Computed values

AlCp adsorbed on Al/Ni-terminated NiAl(110) was studied in r²SCAN+rVV10//rev-vdW-DF2 (remark: the same calculation in rev-vdW-DF2 missed its lab check), where its formation energy (against AlCp(g)) equals -2.86 eV and its energy of formation from Al(s), CH4(g) and H2(g) equals 4.88 eV. Within DFT (r2SCAN), interstitial O at the coincidence interface of C54 TiSi2(001) with bcc Ta(110) (1.18 nm²/solute atom, surface cells 6:15, twist θ = 10.7°, ε(Ta) = 1.6% and 0.2%, a < b < c) (remark: not checked against measurements; an idealized interface, with no sites tried inside the Ta) is found to have an E_seg at the most stable site, relative to a bulk TiSi2 interstitial site (negative = bound) of -2.82 eV.